{"compound": "Na2CeBiSe4", "space_group": "P2/m", "method": "r²SCAN+rVV10", "Ce-projected spin moment magnitude from a calculation with spin-orbit coupling [μB]": 1.00, "net spin magnetic moment including spin–orbit interaction [μB per formula unit]": 0.99}
{"compound": "Mn2I5Br", "space_group": "Pm", "method": "r²SCAN+U+rVV10", "Mn-projected spin moment magnitude from a calculation with spin-orbit coupling [μB]": 4.43}
{"compound": "Cs3Ag2PuBr9", "space_group": "P-3m1", "method": "r²SCAN+U", "Pu-projected spin moment magnitude from a calculation with spin-orbit coupling [μB]": 4.33, "net spin magnetic moment including spin–orbit interaction [μB per formula unit]": 3.92}
{"compound": "Fe2Pt9Ag", "space_group": "P4/mmm", "method": "r2SCAN", "Fe-projected spin moment magnitude from a calculation with spin-orbit coupling [μB]": 3.55, "net spin magnetic moment including spin–orbit interaction [μB per formula unit]": 9.42}
{"compound": "CaGdPt2", "space_group": "P4/mmm", "method": "r2SCAN", "Gd-projected spin moment magnitude from a calculation with spin-orbit coupling [μB]": 7.02}
{"compound": "KLiNp2Se4", "space_group": "Cmcm", "method": "r²SCAN+rVV10", "Np-projected spin moment magnitude from a calculation with spin-orbit coupling [μB]": 3.59}
{"compound": "NaTlOsBr6", "space_group": "P-31c", "method": "r²SCAN+rVV10", "Os-projected spin moment magnitude from a calculation with spin-orbit coupling [μB]": 1.10}
{"compound": "Hf4TiCu", "space_group": "P4/mmm", "method": "r2SCAN", "Ti-projected spin moment magnitude from a calculation with spin-orbit coupling [μB]": 1.12}
{"compound": "HfCrRuAl", "space_group": "F-43m", "method": "r2SCAN", "Cr-projected spin moment magnitude from a calculation with spin-orbit coupling [μB]": 3.05, "net spin magnetic moment including spin–orbit interaction [μB per formula unit]": 3.00}
{"compound": "Na5MnI8", "space_group": "Cmmm", "method": "r²SCAN+U+rVV10", "Mn-projected spin moment magnitude from a calculation with spin-orbit coupling [μB]": 4.37, "net spin magnetic moment including spin–orbit interaction [μB per formula unit]": 4.09}
{"compound": "PaAmO4", "space_group": "P4/mmm", "method": "r2SCAN", "Am-projected spin moment magnitude from a calculation with spin-orbit coupling [μB]": 5.24}
{"compound": "Cs2TlCu2Cl7", "space_group": "I4/mmm", "method": "r²SCAN+rVV10", "Cu-projected spin moment magnitude from a calculation with spin-orbit coupling [μB]": 0.47}
{"compound": "NaTl2MoCl6", "space_group": "R-3m", "method": "r²SCAN+U+rVV10", "Mo-projected spin moment magnitude from a calculation with spin-orbit coupling [μB]": 2.12}
{"compound": "Cs2Ac2NpSe6", "space_group": "C2/m", "method": "r²SCAN+rVV10", "Np-projected spin moment magnitude from a calculation with spin-orbit coupling [μB]": 2.90}
{"compound": "Fe3Ir13", "space_group": "Amm2", "method": "r2SCAN", "Fe-projected spin moment magnitude from a calculation with spin-orbit coupling [μB]": 3.18}
{"compound": "Na2AcPuSe4", "space_group": "P2/m", "method": "r²SCAN+rVV10", "Pu-projected spin moment magnitude from a calculation with spin-orbit coupling [μB]": 4.67, "net spin magnetic moment including spin–orbit interaction [μB per formula unit]": 4.86}
{"compound": "CeIrSi3", "space_group": "I4mm", "method": "r2SCAN", "Ce-projected spin moment magnitude from a calculation with spin-orbit coupling [μB]": 0.79}
{"compound": "vanadium ditelluride", "space_group": "C2/m", "method": "r²SCAN+rVV10", "V-projected spin moment magnitude from a calculation with spin-orbit coupling [μB]": 1.57, "net spin magnetic moment including spin–orbit interaction [μB per formula unit]": 1.33}
{"compound": "Na2Ca3NpS6", "space_group": "C2/m", "method": "r2SCAN", "Np-projected spin moment magnitude from a calculation with spin-orbit coupling [μB]": 2.79}
{"compound": "Fe2V3Sb(PO4)6", "space_group": "P1", "method": "r²SCAN+U", "Fe-projected spin moment magnitude from a calculation with spin-orbit coupling [μB]": 3.50, "V-projected spin moment magnitude from a calculation with spin-orbit coupling [μB]": 1.51, "net spin magnetic moment including spin–orbit interaction [μB per formula unit]": 2.00}
{"compound": "MnAu3Te4", "space_group": "P-43m", "method": "r²SCAN+rVV10", "Mn-projected spin moment magnitude from a calculation with spin-orbit coupling [μB]": 4.30}
{"compound": "KNa2OsO5", "space_group": "Immm", "method": "r2SCAN", "Os-projected spin moment magnitude from a calculation with spin-orbit coupling [μB]": 0.28}
{"compound": "Sr2CuO2IBr", "space_group": "I4mm", "method": "r²SCAN+rVV10", "Cu-projected spin moment magnitude from a calculation with spin-orbit coupling [μB]": 0.50}
{"compound": "K2UCl4F2", "space_group": "P-1", "method": "r²SCAN+U", "U-projected spin moment magnitude from a calculation with spin-orbit coupling [μB]": 1.50, "net spin magnetic moment including spin–orbit interaction [μB per formula unit]": 1.90}
{"compound": "CsRb2PuBr5", "space_group": "Immm", "method": "r²SCAN+rVV10", "Pu-projected spin moment magnitude from a calculation with spin-orbit coupling [μB]": 5.22, "net spin magnetic moment including spin–orbit interaction [μB per formula unit]": 5.83}
{"compound": "Y2CoIr", "space_group": "Fm-3m", "method": "r2SCAN", "Co-projected spin moment magnitude from a calculation with spin-orbit coupling [μB]": 1.53}
{"compound": "Fr2RbNiF6", "space_group": "I4/mmm", "method": "r²SCAN+U", "Ni-projected spin moment magnitude from a calculation with spin-orbit coupling [μB]": 0.91, "net spin magnetic moment including spin–orbit interaction [μB per formula unit]": 1.00}
{"compound": "Na2Cu2CrTe4", "space_group": "C2/m", "method": "r2SCAN", "Cr-projected spin moment magnitude from a calculation with spin-orbit coupling [μB]": 3.22}
{"compound": "PbNpBr6", "space_group": "R-3", "method": "r²SCAN+rVV10", "Np-projected spin moment magnitude from a calculation with spin-orbit coupling [μB]": 2.82, "net spin magnetic moment including spin–orbit interaction [μB per formula unit]": 2.88}
{"compound": "Ca2HfWO6", "space_group": "P21/c", "method": "r²SCAN+U", "W-projected spin moment magnitude from a calculation with spin-orbit coupling [μB]": 0.90}
{"compound": "Zr2PtAl3", "space_group": "P63/mmc", "method": "r2SCAN", "Zr-projected spin moment magnitude from a calculation with spin-orbit coupling [μB]": 0.30}
{"compound": "K2NpSnCl8", "space_group": "P2/m", "method": "r²SCAN+U", "Np-projected spin moment magnitude from a calculation with spin-orbit coupling [μB]": 2.73, "net spin magnetic moment including spin–orbit interaction [μB per formula unit]": 2.87}